PET-OMAD-S (machine-learned potential) gives high-temperature LaBO3 a B0 of 88 GPa.
PBEsol gives TiNi2B2 in I4/mmm a B0 of 260 GPa.
PBEsol predicts that ZnCd3As8 in P-3m1 has a B0 of 56 GPa.
HSE06 gives monoclinic Zn2SnHgTe4 in No. 12 a B0 of 53 GPa.
PBEsol gives trigonal Ru3P2 in No. 164 a B0 of 249 GPa.
PBEsol gives monoclinic ZnHg2Cd2Te5 in No. 8 a B0 of 43 GPa.
HISS+SOC predicts that tetragonal CuKC2 in No. 123 has a B0 of 34 GPa.
HSE06 predicts that InYO2 in P63/mmc has a B0 of 112 GPa.
MACE-MPA-0 (machine-learned potential) gives hexagonal SnInAu6 in No. 187 a B0 of 95 GPa.
SevenNet-l3i5+D3(BJ) (machine-learned potential) predicts that hexagonal BiTeF in No. 186 has a B0 of 37 GPa.
PBEsol gives orthorhombic Ga3BAs2Sb2 in No. 25 a B0 of 68 GPa.
PBEsol gives CsCl-type CsI (at 2 GPa) a B0 of 23 GPa. Measurements on CsI (Pm-3m) at ambient pressure find a bulk modulus of 12.2 GPa.
PBEsol predicts that rhombohedral Al5PSb4 in No. 160 has a B0 of 58 GPa.
PBEsol gives monoclinic GaAl2La3Ca3Si3 in No. 5 a B0 of 55 GPa.
PBEsol gives tetragonal CdLi2SiSe4 in No. 82 a B0 of 36 GPa.
r2SCAN gives orthorhombic AuV in No. 51 a B0 of 193 GPa.
PET-OMat-S+D3(BJ) (machine-learned potential) gives rhombohedral AlInSc2N4 in No. 166 a B0 of 203 GPa.
PBEsol predicts that hexagonal Al3N2As in No. 186 has a B0 of 121 GPa.
r2SCAN gives tetragonal ScLaSi in No. 139 a B0 of 64 GPa.
PBEsol predicts that CdPb3Ga4O10 in P1 has a B0 of 39 GPa.
HSE06 gives orthorhombic Ga4Pt2ZrHf in No. 38 a B0 of 158 GPa.
PET-OMAD-S (machine-learned potential) predicts that monoclinic Zn3AsBrCl2 in No. 6 has a B0 of 29 GPa.
vdW-DF-cx gives rhombohedral NbNaS3 in No. 148 a B0 of 35 GPa.
PBEsol predicts that tetragonal Al7Sr2Mg in No. 115 has a B0 of 54 GPa.
PBEsol predicts that tetragonal ZnFe6Ge in No. 123 has a B0 of 190 GPa.
PET-OMAD-S (machine-learned potential) predicts that hexagonal Hg2Ca2SiGe in No. 187 has a B0 of 51 GPa.
HSE06 gives monoclinic Al3NiCo2 in No. 12 a B0 of 173 GPa.
HSEsol gives ScAgCuSi in F-43m a B0 of 122 GPa.
SevenNet-0 (machine-learned potential) predicts that tetragonal Ga7PSb6 in No. 119 has a B0 of 44 GPa.
SevenNet-0 (machine-learned potential) gives Hf4NiCu in P4/mmm a B0 of 121 GPa.
PBEsol predicts that TiRuNiAl in F-43m has a B0 of 203 GPa.
PBEsol predicts that Zr3Pt2RuZn3 in P-62m has a B0 of 159 GPa.